First-principles data

HSE06 gives 2H-MoTe₂ an electron effective mass m* of 0.48 m0.
GGA-PBEsol predicts that CaLaAuSSe₂ (#63) (at 8 GPa) has an electron effective mass m* of 0.47 m0.
GGA-PBEsol gives RuAsSe (P21) an electron effective mass m* of 0.66 m0.
HLE16 gives Na₄TeO₅ (#79) (+1% biaxial strain in the (110) plane, other dimensions held) an electron effective mass m* of 0.97 m0.